Simulation summary

## K6U5O15(AsO4)2 (space group P2_1/c)
r2SCAN shifted to the HSE06 gap+SOC results
onset of direct absorption at 1 per μm: 3.55 eV
theoretical onset above band gap: 0.11 eV
onset of direct absorption at 10 per μm: 4.31 eV
direct absorption at 589 nm: 0.00 per μm
efficiency of an ideal solar cell 0.5 μm thick by direct absorption: 1.0 %

## bismuth tungsten oxide (Bi2WO6) (space group Cmc2_1)
r2SCAN shifted to the HSE06 gap results
onset of direct absorption at 1 per μm: 4.36 eV
theoretical onset above band gap: 0.77 eV
onset of direct absorption at 10 per μm: 4.80 eV
direct absorption at 589 nm: 0.00 per μm
efficiency of an ideal solar cell 0.5 μm thick by direct absorption: 0.1 %